Nb2Sn3S10 (space group C2/m, no. 12), 2D form, 2 monolayers
functional: rVV10
calculated direct band gap: 0.492 eV

Sn5Te6 (space group C2/m, no. 12), (110) face, thickness t = 12.4 Å
functional: r2SCAN
D(E) averaged from about 0.2 eV below to about 0.2 eV above EF: 0.443 states/eV per atom

PtNi2Si3 (space group R3m, no. 160), neutral V_Pt center, supercell size: 24 atoms
functional: r2SCAN
average nearest-neighbor outward relaxation at the defect site: -0.045 angstrom
largest displacement of a host atom: 0.136 angstrom

Ca2MgS3 (space group Immm)
functional: LDA
hole effective mass (harmonic mean over directions): 0.486 m0

Ba3ScTa2O9 (space group P-3m1, no. 164), H_O center (next to 2 Ta), 1/18 substitution
functional: PBEsol
D(E) averaged from about 0.4 eV below to about 0.4 eV above EF: 0.279 states/eV per atom

RhPtNi2 (space group P4mm, no. 99), (110) face, thickness t = 3.8 Å
functional: PET-OMat-S (machine-learned potential)
specific surface energy: 2.11 J m-2

ScHfRuIr (space group Imm2)
functional: PET-OMat-S (machine-learned potential)
cell volume per atom: 16.9 Å³/atom

YTaGe (space group P4/nmm, no. 129), (100) face, thickness t = 10.0 Å
functional: r2SCAN
work function: 3.76 eV